Calculations on CuAl3As2Se2 (P-4m2) (at 600 K) with r2SCAN yield a frequency below which heat is carried (50%) of 44 cm-1 and a frequency below which heat is carried (90%) of 116 cm-1.
With r²SCAN+rVV10, we obtain for PbSnTe2 (No. 166) a highest mode slope of 3.3 cm-1/GPa, a highest mode Gruneisen parameter of 1.40, a least Gruneisen parameter of modes from 50 cm-1 of 1.4 and a bulk modulus of 46 GPa.
Calculations on SrAlON (No. 29) (at 300 K) with r2SCAN yield a frequency below which heat is carried (50%) of 60 cm-1 and a frequency below which heat is carried (90%) of 446 cm-1.
With r2SCAN, we obtain for Ag3BiCd2O6 (C2/m) (at 300 K) a median speed (heat carriers along the worst direction) of 1.5 km/s and a median lifetime (heat carriers along the worst direction) of 10 ps.